At the PBEsol level, hexagonal GaIr3Y2 in P6_3/mmc, #194 shows a density of states within about 0.4 eV of the Fermi level of 0.630 states/eV per atom. According to r2SCAN+SOC, Ca4GeP in P4/mmm has a density of states within about 0.4 eV of the Fermi level of 0.358 states/eV per atom. At the WC level, rhombohedral ZnRh3Ca2 in R-3m, #166 shows a density of states within about 0.4 eV of the Fermi level of 0.897 states/eV per atom. At the HSE06 level, a neutral vacant Ni site (next to 8 Al) in tetragonal Al5CuNi3Ir in P4mm, #99 (cell size N_atoms = 40) shows a density of states within about 0.4 eV of the Fermi level of 0.237 states/eV per atom. At the PBEsol level, Mo incorporated on the Mn sublattice (next to 12 Ni) in tetragonal Ni7Co2FeMn2 in P4mm, #99 (substitution level 1/8) shows a density of states within about 0.4 eV of the Fermi level of 1.063 states/eV per atom, a spin polarisation near the Fermi level of 2.77 %, a net spin moment of the cell of 55.5 μB and a largest spin moment on one atom of 3.194 μB. According to r2SCAN, a neutral Ge interstitial in tetragonal NbGeAs in P4/nmm, #129 (cell size N_atoms = 24) has a density of states within about 0.4 eV of the Fermi level of 0.352 states/eV per atom. At the PBEsol level, La incorporated on the Ba sublattice in cubic Ir3Ba2O9 in I23, #197 (substitution level 1/4) shows a density of states within about 0.4 eV of the Fermi level of 0.579 states/eV per atom. According to PBEsol, S incorporated on the N sublattice in monoclinic PdCo2FeN in P2/m, #10 (substitution level 1/6) has a density of states within about 0.4 eV of the Fermi level of 0.979 states/eV per atom, a spin polarisation near the Fermi level of -54.75 %, a net spin moment of the cell of 34.71 μB and a largest spin moment on one atom of 2.488 μB. At the r2SCAN+D3(BJ) level, Nb incorporated on the Sb sublattice (site 2 of 4) in rhombohedral Sb8Te3 in R-3m, #166 (x_Nb = 12.5%) shows a density of states within about 0.4 eV of the Fermi level of 0.485 states/eV per atom. At the optB88-vdW level, a neutral vacant Ga site in triclinic Al4Ga4Mg5 in P-1, #2 (cell size N_atoms = 26) shows a density of states within about 0.4 eV of the Fermi level of 0.410 states/eV per atom. At the r2SCAN+rVV10 level, a neutral vacant Ni site in cubic AlNiRuMn in F-43m, #216 (cell size N_atoms = 32) shows a density of states within about 0.4 eV of the Fermi level of 0.591 states/eV per atom, a spin polarisation near the Fermi level of 57.12 %, a net spin moment of the cell of 32.44 μB and a largest spin moment on one atom of 3.581 μB. According to r2SCAN, a neutral vacant Ni site (12-fold site) in hexagonal Ni6HfSi4 in P-6m2, #187 (cell size N_atoms = 33) (remark: doubtful: the average over energy may be far from the value at the Fermi level itself, and can even change the other way) has a density of states within about 0.4 eV of the Fermi level of 0.451 states/eV per atom. At the LDA level, Si incorporated on the As sublattice in cubic uranium monoarsenide in Fm-3m, #225 (substitution level 1/16) shows a density of states within about 0.4 eV of the Fermi level of 3.034 states/eV per atom, a spin polarisation near the Fermi level of 68.94 %, a net spin moment of the cell of 32.68 μB and a largest spin moment on one atom of 1.758 μB. According to r2SCAN, Al incorporated on the Zn sublattice in rhombohedral ZnSr3N in R-3m, #166 (substitution level 1/7) has a density of states within about 0.4 eV of the Fermi level of 0.717 states/eV per atom. According to MS0, a neutral vacant Al site (site 1 of 3) in tetragonal SnAl4Au3Y2 in P-4m2, #115 (cell size N_atoms = 40) has a density of states within about 0.4 eV of the Fermi level of 0.365 states/eV per atom. At the HISS level, orthorhombic Mn2TaB4 in Immm, #71 shows a density of states within about 0.4 eV of the Fermi level of 0.202 states/eV per atom, a spin polarisation near the Fermi level of 6.24 % and a largest spin moment on one atom of 3.111 μB. At the r2SCAN level, trigonal Hf2Se3Te in P3m1, #156 shows a density of states within about 0.4 eV of the Fermi level of 0.142 states/eV per atom. According to PBEsol, Sn incorporated on the Al sublattice in orthorhombic AlPdPt2 in Fmmm, #69 (substitution level 1/8) has a density of states within about 0.4 eV of the Fermi level of 0.560 states/eV per atom. According to MS-PBEl, SnGeTe3 in P-31m has a density of states within about 0.4 eV of the Fermi level of 0.339 states/eV per atom. At the r2SCAN-L level, orthorhombic NbHf3CN2 in Imm2, #44 shows a density of states within about 0.4 eV of the Fermi level of 0.454 states/eV per atom. At the MS-B86bl level, a neutral N vacancy (site 2 of 2) in Ti3CN2 in P4/nmm (48-atom cell) shows a density of states within about 0.4 eV of the Fermi level of 0.322 states/eV per atom. According to HSE06, trigonal Sn5Cu4Au2Pd in P3m1, #156 has a density of states within about 0.4 eV of the Fermi level of 0.341 states/eV per atom. At the HSEsol level, tetragonal Al6Au2Ba2Si3 in I4mm, #107 shows a density of states within about 0.4 eV of the Fermi level of 0.264 states/eV per atom. At the optB88-vdW level, a neutral Ni-on-Bi antisite in monoclinic Bi2PtNiO8 in P2/m, #10 (cell size N_atoms = 24) shows a density of states within about 0.4 eV of the Fermi level of 0.574 states/eV per atom, a spin polarisation near the Fermi level of -10.29 %, a net spin moment of the cell of 3.287 μB and a largest spin moment on one atom of 1.095 μB.